DFT results

| crystal | symmetry | theory | remark | calculated band gap [eV] |
|---|---|---|---|---|
| ZnSmPO | #166 | HSE06 hybrid DFT | 4f levels left out | 2.03 |
| MgCa3Se4 | #221 | HSE06 hybrid DFT | - | 2.04 |
| Ga3Ca2Ge | #156 | r2SCAN meta-GGA | - | 0.00 |
| SrV4S8 | R3m | HSE06 hybrid DFT | - | 0.69 |
| LaPbCsF6 | #143 | DD-RSH-CAM with spin-orbit coupling | - | 8.30 |
| ZnMg2S3 | #36 | HSE06 hybrid DFT | - | 4.25 |
| LiSbTeO6 | #163 | HSE06 hybrid DFT | - | 4.35 |
| Nb3Ta5Na3K5O24 | #1 | TASK | - | 3.12 |
| ordered In0.25Ga0.75Se | #186 | r2SCAN meta-GGA | - | 1.27 |
| Bi2BaO4 | #12 | r²SCAN+rVV10 | - | 3.05 |
| Rb2Sb4S7 | #14 | DD-r²SCANH with spin-orbit coupling | - | 2.07 |
| Sc6MoO12 | R-3 | r2SCAN meta-GGA | - | 2.81 |
| CdLaCsTe3 | #63 | G0W0 with spin-orbit coupling | - | 2.63 |
| Mg2ZnO3 | P-3m1 | evGW0 | - | 6.27 |
| AgRb3Si4 | #59 | r2SCAN meta-GGA | - | 1.44 |
| ZnSrSbF | #129 | HSE06 hybrid DFT | - | 0.56 |
| ordered Mg0.5Hg0.5Se | #31 | r²SCANh | - | 1.37 |
| LuLiS2 | #166 | HSE06 hybrid DFT | - | 2.99 |
| Ga7Te10 | #155 | DD-RSH-CAM with spin-orbit coupling | - | 1.61 |
| ZnCdSi2P4 | #82 | DD-r²SCANH with spin-orbit coupling | - | 2.20 |
| InAl7As8 | F-43m | HSE06 hybrid DFT | - | 2.05 |
| schafarzikite-type MgSb2O4 | - | HSE06 hybrid DFT | - | 3.42 |
| VTiGeC | #164 | r2SCAN meta-GGA | - | 0.00 |
| Bi2Se2S | #62 | r²SCAN+rVV10 | - | 1.27 |
| In2ZnGeN4 | #7 | HSE06 hybrid DFT | - | 1.63 |
| K2S3 | Cmc21 | HSE06 hybrid DFT | - | 2.36 |
| SmScSe3 | Pnma | HSE06 hybrid DFT | 4f levels left out | 2.22 |
| V2TiO4 | #227 | HSE06 hybrid DFT | - | 1.97 |
| Ba4Nb2WO12 | R3m | an optimally tuned hybrid with spin-orbit coupling | - | 4.72 |
| MgRb2Te2 | #72 | HSE06 hybrid DFT | - | 3.01 |
| SnGe2O6 | #136 | HSE06 hybrid DFT | - | 3.29 |
| AgDyTe2 | #113 | HSE06 hybrid DFT | 4f levels left out | 1.44 |